{"compound": "reaction Al(CH3CH(CH2)CH3)2* + Ni(tmeda)Cl2* → Al(CH3CH(CH2)CH3)2Cl* + Ni(tmeda)Cl* on Al/Ni-terminated NiAl(110)", "system": "tmeda: tetramethylethylenediamine", "method": "RPBE//rev-vdW-DF2", "remark": "this method puts whole depositions too far uphill", "reaction energy (each species adsorbed separately) [eV]": -0.74}
{"compound": "AlN", "system": "Ta_Al center, charge -1, spin 3/2, about Cs symmetry, nucleus: N with 3 Al at 1.82 to 1.86 Å and 1 Ta at 2.08 Å, 2.08 Å from the atom with the most spin, mean of 2 alike", "method": "PBEsol on HSE06 geometries", "remark": "sensitive to the k-mesh; the sign means little, as η is near 1", "quadrupole coupling eQVzz/h of ¹⁴N [MHz]": 0.15}
{"compound": "bilayer of a-SiO2 on top of a-InGaZnO4", "system": "added N atom (bonded to 1 Si at 1.74 Å, 1 Ga at 1.94 Å, 1 Zn at 2.00 Å and 1 In at 2.17 Å; at the interface) at an O vacancy with added N (charge -1; at the interface) in a stack", "method": "r2SCAN ΔSCF on HSE06 geometries", "remark": "atoms' shifts narrowly missed their lab check; one small model of the interface; includes a wider rearrangement of the stack", "core-level N 1s binding energy (from the valence band maximum of amorphous InGaZnO4, calibrated to one measured line) [eV]": 395.04}
{"compound": "underdense amorphous InGaZnO4 of density 5.53 g/cm³", "system": "O atom (bonded to 4 In; 2.54 Å from the defect) at an O vacancy (charge 0; the missing O was bonded to 2 In and 2 Ga; nearest metals Ga at 1.8 Å, In at 1.9 Å, Ga at 2.4 Å, In at 2.6 Å and Ga at 3.4 Å)", "method": "LAK on r2SCAN geometries", "remark": "such values missed their lab check; a learned potential made the glass", "quadrupole coupling C_Q of ¹⁷O [MHz]": -1.67}
{"compound": "amorphous In-Ga-O with In:Ga = 1:1", "system": "O atom (of a hydroxyl; neighbours Ga at 1.98 Å (which has 5 O), In at 2.03 Å (4 O); H at 0.990 Å; 0.99 Å from the defect) at interstitial H (charge +1; as a hydroxyl; nearest metals In at 2.4 Å, Ga at 2.4 Å, Ga at 2.5 Å, In at 2.6 Å and In at 3.8 Å), 1 eV broadening, energy scale calibrated to ZnO's measured peak", "method": "r2SCAN with half a core hole", "remark": "such values missed their lab check; a learned potential made the glass", "onset of the O K-edge absorption (where the cross-section reaches 0.25 Mb) [eV]": 532.59, "centroid of the O K-edge absorption (over 528 to 548 eV) [eV]": 540.45, "peak energy of the O K-edge absorption (1st of 4 peaks) [eV]": 533.6, "peak energy of the O K-edge absorption (2nd of 4 peaks) [eV]": 538.4, "peak energy of the O K-edge absorption (3rd of 4 peaks) [eV]": 540.4, "peak energy of the O K-edge absorption (4th of 4 peaks) [eV]": 544.5}
{"compound": "amorphous In-Ga-O with In:Ga = 1:5", "system": "O atom (bonded to 1 In and 2 Ga; 2.80 Å from the defect) at interstitial H (charge -1; as a hydroxyl; nearest metals Ga at 2.2 Å, Ga at 2.3 Å, Ga at 2.3 Å, Ga at 2.6 Å and Ga at 2.7 Å)", "method": "HSE06 on r2SCAN geometries", "remark": "such values missed their lab check; a learned potential made the glass; metals trap two of the electrons, and in HSE06 such forms are almost never as stable as charge +1; includes a lasting rearrangement of the glass", "quadrupole coupling C_Q of ¹⁷O [MHz]": 3.73}
{"compound": "Si(111), with one F on each top Si atom", "system": "etch step (*Si)3SiF + Br(g) → (*Si)2SiBrF + *Si• (Br• breaking the Si-Si back bond), 1.15 nm² cell", "method": "r2SCAN+rVV10", "remark": "not checked against measurements; its electronic state is in doubt; without the halogen atom's spin-orbit coupling", "reaction energy (from the separated reactants to the product) [eV]": -1.16}
{"compound": "amorphous indium gallium zinc oxide with an atomic ratio of In:Ga:Zn = 2:3:1", "system": "O atom (bonded to 1 In and 2 Ga; 2.77 Å from the defect) at an O vacancy (charge 0; the missing O was bonded to 1 In and 2 Ga; nearest metals Ga at 1.6 Å, Ga at 1.6 Å, In at 2.3 Å, Ga at 3.5 Å and Ga at 3.8 Å)", "method": "HSE06 on r2SCAN geometries", "remark": "such values missed their lab check; a learned potential made the glass; the sign means little, as η is near 1", "quadrupole coupling C_Q of ¹⁷O [MHz]": 4.46}
{"compound": "defect complex of Sn_Ga and H near the interface of amorphous Al2O3 on amorphous InGaZnO4", "system": "2.5 Å into the amorphous InGaZnO4 from interface 2", "method": "TASK", "remark": "one site in one model; one charge is only metastable; the glass itself may hold the carrier; includes a wider rearrangement of the stack; the same calculation in HSE06 missed its lab check", "transition level above valence band of amorphous InGaZnO4 (+2/+1) [eV]": 3.24}
{"compound": "amorphous Ga-Zn-O with Ga:Zn = 1:5", "system": "O atom (bonded to 2 Ga and 1 Zn; 3.04 Å from the defect) at interstitial H (charge -1; as a hydroxyl; nearest metals Ga at 2.4 Å, Zn at 2.4 Å, Zn at 2.8 Å, Zn at 3.0 Å and Zn at 3.1 Å)", "method": "HSE06 on r2SCAN geometries", "remark": "such values missed their lab check; a learned potential made the glass; metals trap two of the electrons, and in HSE06 such forms are almost never as stable as charge +1; includes a lasting rearrangement of the glass", "quadrupole coupling C_Q of ¹⁷O [MHz]": 4.62}
{"compound": "amorphous Ga-Zn-O with Ga:Zn = 5:1", "system": "O atom (bonded to 2 Ga and 2 Zn at 1.96 to 2.07 Å), defect-free, quenched sample 4", "method": "HSE06 on r2SCAN geometries", "remark": "such values missed their lab check; a learned potential made the glass; the sign means little, as η is near 1", "quadrupole coupling C_Q of ¹⁷O [MHz]": -1.98}
{"compound": "gaseous SbO(OH)", "system": "name: hydroxooxoantimony", "method": "binary-encounter-Bethe (BEB) theory on G0W0 levels//ωB97X-D3(BJ)", "remark": "not checked against measurements", "total electron-impact ionization cross section at 12 eV [Å²]": 0.293, "total electron-impact ionization cross section at 15 eV [Å²]": 1.26, "total electron-impact ionization cross section at 20 eV [Å²]": 2.97, "total electron-impact ionization cross section at 30 eV [Å²]": 5.36, "total electron-impact ionization cross section at 50 eV [Å²]": 7.40, "total electron-impact ionization cross section at 70 eV [Å²]": 7.92}
{"compound": "second intermediate in the aqueous cleavage of the Ge-Ge bond of Ge(OH)F2-GeH3 (a cluster model of germanium) by F⁻", "system": "3 further explicit waters, etchant at 1 mol/L, associative path; at this point: with the bond broken and a new group on the center", "method": "ωB97M-V/SMD//B3LYP-D4", "intrinsic atomic orbital charge on the central Ge [e]": 1.88, "intrinsic atomic orbital charge on the leaving Ge [e]": -0.33}
{"compound": "α-cristobalite SiO2(101) slab with 4.9 single Si–OH groups per square nanometer of surface", "system": "reaction O-AlEt2* + H2O2 → O-AlEt(OOH)* + C2H6 (co-reactant's ligand exchange; following O-H* + AlEt3 → O-AlEt2* + C2H6; the grafted Al is bonded to one O and one OH of the surface), 1.63 nm² cell", "method": "transition-state theory on r2SCAN+rVV10", "remark": "this method missed its lab check on barriers", "log10 of the rate constant of crossing the barrier in s⁻¹ (from the adsorbed state, 400 °C)": 8.6}
{"compound": "α-In2Se3-type monolayer of GaInSe3 (Se-Ga-Se-In-Se from the bottom)", "system": "relaxed from a polar start, fourfold metal below and sixfold above", "method": "r2SCAN meta-GGA", "remark": "not checked against measurements", "calculated band gap [eV]": 0.81}
{"compound": "bare MgO(100)", "system": "ordered monolayer of the thiol C10H5F17S (R-SH → RS* + H*, R = 1H,1H,2H,2H-perfluorodecyl, H* on a surface anion), 3.25 molecules per nm², 2 per cell", "method": "optB88-vdW on rev-vdW-DF2 geometries", "remark": "this kind of calculation missed its lab check; such changes were mostly too negative; protons moved, so the layer isn't quite the equation's product", "change in work function on coating (the step in the vacuum level, with no band bending) [eV]": 1.74}
{"compound": "amorphous indium gallium zinc oxide with an atomic ratio of In:Ga:Zn = 5:1:6", "system": "O atom (neighbours Ga at 1.81 Å (which has 4 O), Zn at 1.89 Å (4 O), Zn at 1.94 Å (4 O)), defect-free, quenched sample 6, 1 eV broadening, energy scale calibrated to ZnO's measured peak", "method": "LAK with a full core hole on r2SCAN geometries", "remark": "not checked against measurements; a learned potential made the glass", "peak cross-section of the O K-edge absorption (1st of 4 peaks) [Mb]": 0.82, "peak cross-section of the O K-edge absorption (2nd of 4 peaks) [Mb]": 1.05, "peak cross-section of the O K-edge absorption (3rd of 4 peaks) [Mb]": 0.43, "peak cross-section of the O K-edge absorption (4th of 4 peaks) [Mb]": 0.40}
{"compound": "amorphous indium gallium zinc oxide with an atomic ratio of In:Ga:Zn = 1:1:4", "system": "O atom (bonded to 1 In, 1 Ga and 2 Zn at 1.84 to 2.25 Å), defect-free, quenched sample 5", "method": "HSE06 on r2SCAN geometries", "remark": "such values missed their lab check; a learned potential made the glass", "quadrupole coupling C_Q of ¹⁷O [MHz]": 3.18}
{"compound": "tetragonal (P42/nmc) Hf0.5Zr0.5O2 with Gd on 6.25% of the cation sites, Ti on 3.12% of the cation sites and compensating vacancies on 1.56% of the O sites", "system": "stress-free, one quasi-random Zr15Hf14Gd2TiO63 cell", "method": "HSE06 hybrid DFT", "remark": "not checked against measurements; 4f levels left out", "calculated band gap (counting any defect levels) [eV]": 5.42}
{"compound": "aqueous cleavage of the Sn-O bond of Sn(CH3)(OH)2-OSn(OH)2CH3 (a cluster model of a tin-oxo resist) by oxalic acid", "system": "3 further explicit waters, etchant at 1 mol/L, a path on which the metal first binds the new group", "method": "LC-ωPBE-D3(BJ)/SMD//B3LYP-D4", "remark": "this method missed its lab check; the change with temperature is unreliable; the metal has fewer neighbors than in many solids, so may react far more easily than its film; the metal may hold too few waters; ωB97M-V's barriers on metals are below measured ones; forms with a further bridge, which can be much lower, were left out", "log10 of the Eyring rate per bond in s⁻¹ (80 °C, 1 mol/L of etchant)": 8.0}
{"compound": "wurtzite AlN with Sb on 4.17% of the cation sites", "system": "stress-free, one quasi-random Al46Sb2N48 cell, uniform polarization reversal through the layered hexagonal structure", "method": "DFT (PBEsol)", "remark": "not checked against measurements", "energy of the reversed state relative to the start, with the dopants left in place [meV per formula unit]": -1.3, "spontaneous polarization (half the charge switched along c) [μC/cm²]": 126.1}
{"compound": "P42/nmc tetragonal Hf0.5Zr0.5O2:(Y,F), Y on 12.5% of cation sites, F on 6.25% of anion sites", "system": "stress-free, one quasi-random Hf14Zr14Y4O60F4 cell", "method": "r2SCAN meta-GGA", "remark": "not checked against measurements; the tetragonal cell is distorted, and is tetragonal only on average; the cell is held, and may deform if free", "mean optical permittivity": 4.65}
{"compound": "polar o-ZrO2 co-doped on the cation sublattice with La (6.25%) and W (3.12%)", "system": "stress-free, one quasi-random Zr29La2WO64 cell, uniform polarization reversal with the polar and spacer layers swapping roles", "method": "DFT-LDA", "remark": "not checked against measurements", "switching barrier [meV per formula unit]": 25.3, "energy of the reversed state relative to the start, with the dopants left in place [meV per formula unit]": 1.8, "spontaneous polarization (half the charge switched along c) [μC/cm²]": 54.1}
{"compound": "Si-O bond-breaking step in wet etching of low-k OSG (modeled by the Si(CH3)F2-OSiH3 cluster) by HF plus H3O⁺ in water", "system": "3 further explicit waters, etchant at 1 mol/L, its parts already together, associative path", "method": "ωB97M-V/SMD//B3LYP-D4", "remark": "this method missed its lab check", "electronic energy of the product complex relative to the separated reactants [kJ/mol]": -35.4}